Calculated properties

TASK predicts that Ga2Li2SeTe3 (C2, no. 5) has an electron effective mass m* of 0.59 m_0.
vdW-DF2 gives Li3Hg2In3S8 (P-4) an electron effective mass m* of 0.20 m_0.
r2SCAN predicts that PbCdCs2 (Cmcm, no. 63) has an electron effective mass m* of 0.50 m_0.
HSE06+D3 predicts that a 2D sheet of CdAt2 (R-3m, no. 166) (2L) has an electron effective mass m* of 0.18 m_0.